Calculated properties

| Compound | System | Method | Remark | avg. bond length (stretching bonds) [Å] |
|---|---|---|---|---|
| amorphous SiO2 with 4.1 OH/nm² | band of the C-C stretch of CH bonded to two C and Hf (2 modes per cell) at the reacting site after the step O-H* + (O)2Hf(C5H5)(NMe2)* → (O)3Hf(C5H5)* + HNMe2 (earlier: HfCp(NMe2)3 binds at O-H and loses NMe2 as HNMe2, then the grafted group loses NMe2 as HNMe2 to another O-H), computational cell 1.5 nm² in area | GGA-PBEsol | one small patch, and a learned potential made the glass; the product may have lower forms | 1.419 |